Compound & System & Theory & Remark & Spin density integrated over the atom's Voronoi cell [electrons] & l = 0 projected spin population in the atom's PAW sphere [electrons] & PAW-sphere p spin population of the atom [electrons] & d contribution to the site's PAW-sphere spin magnetisation [electrons] & f-electron spin density integrated over the atomic PAW sphere [electrons] \\
\hline
c-silicon & tin-vacancy complex, charge +1, spin 1/2, about C2h symmetry, nucleus: Sn with 6 Si at 2.87 to 2.89 Å, part of the defect, 2.87 Å from the atom with the most spin & HSE & sensitive to the k-mesh & -0.016 & -0.012 & -0.034 & 0.026 & 0.001 \\